At the DFT (r2SCAN) level, Ba₂ZnAsN in P2₁/m, #11 shows a net magnetic moment of 0.00 μB/atom.

According to VASP (PBEsol), Ta-doped WSe₂ (10^20.7 cm⁻³) grown at 1100 °C with an anion share of 0.7 has a log10 of the holes per cm³ of 20.70, a log10 of the solubility per cm³ of 21.18 and a supersaturation of -0.346 eV.